DFT results

monoclinic Au$_2$Pt$_7$Sr$_3$ in C2/m, monoclinic, Ag$_{Au}$ center, substituted fraction x = 1/6 | PBEsol | substitution energy E$_{sub}$: 0.2 eV
tetragonal SnTl$_2$MgTe$_4$ in I$\bar{4}$2m, tetragonal, Ga$_{Sn}$ center, substituted fraction x = 1/4 | LDA (remark: doubtful: it includes the strain energy of another functional's geometry) | substitution energy E$_{sub}$: -0.1 eV
monoclinic SnZr$_5$Sb$_2$ in C2/c, monoclinic, In$_{Sn}$ center, substituted fraction x = 1/4 | MACE-MPA-0 (machine-learned potential) | substitution energy E$_{sub}$: 0.6 eV
tetragonal TaY$_4$N$_5$ in I4, tetragonal, O$_{N}$ center (6-fold site), substituted fraction x = 1/20 | PBEsol | substitution energy E$_{sub}$: -2.2 eV
hexagonal InAu in P6$_3$/mmc, hexagonal, Pb$_{In}$ center, substituted fraction x = 1/16 | HSE06 (remark: doubtful) | substitution energy E$_{sub}$: 0.3 eV
tetragonal Pt$_3$Fe in P4/mmm, tetragonal, Na$_{Fe}$ center, substituted fraction x = 1/8 | r²SCAN | substitution energy E$_{sub}$: 0.5 eV
trigonal SnPb$_2$S$_2$Se in P$\bar{3}$m1, trigonal, Sb$_{Se}$ center, substituted fraction x = 1/4 | MACE-MPA-0 (machine-learned potential) | substitution energy E$_{sub}$: 1.7 eV
monoclinic Y$_4$Ge$_7$ in P2$_1$, monoclinic, In$_{Ge}$ center (site 2 of 7), substituted fraction x = 1/28 | PBEsol | substitution energy E$_{sub}$: 0.8 eV
Ag3PO4 in R3c, Ge substituting for P, 1 in 8 | MACE-MPA-0 (machine-learned potential) | substitution energy E$_{sub}$: 3.1 eV
HfZrMoRh in P4mm, Pd substituting for Rh, 1 in 8 | r²SCAN | substitution energy E$_{sub}$: 0.3 eV
triclinic MoTaZr$_2$C$_4$ in P1, triclinic, Nb$_{Ta}$ center, substituted fraction x = 1/4 | MS0 (remark: doubtful: it includes the strain energy of another functional's geometry) | substitution energy E$_{sub}$: 0.0 eV
tetragonal Ga$_5$In$_2$Sb$_7$ in I$\bar{4}$m2, tetragonal, Al$_{Ga}$ center (site 2 of 3), substituted fraction x = 1/10 | SevenNet-l3i5 (machine-learned potential) | substitution energy E$_{sub}$: -0.1 eV